| compound | space group | case | method | remark | highest optical phonon frequency at Γ [cm⁻¹] |
|---|---|---|---|---|---|
| In4AsBi3 | P-43m | - | DFT-PBEsol | without LO-TO splitting | 181 |
| Mg3HgS4 | P-43m | - | DFT (r2SCAN) | without LO-TO splitting | 345 |
| BaGeF | R-3m | - | SevenNet-l3i5 (machine-learned potential) | without LO-TO splitting | 211 |
| SiNH6F | R3m | - | PBEsol+D3 | without LO-TO splitting | 2788 |
| HfV4Mo3 | P4/mmm | - | DFT-PBEsol | without LO-TO splitting | 272 |
| La2Zr2O7 | C2/m | - | DFT (r2SCAN) | without LO-TO splitting | 780 |
| SrNiF6 | R-3m | biaxial ε_∥ = -3%, (11-20) plane | DFT-PBEsol | without LO-TO splitting | 636 |
| Co3AlNi2 | P3m1 | - | DFT-PBEsol | without LO-TO splitting | 378 |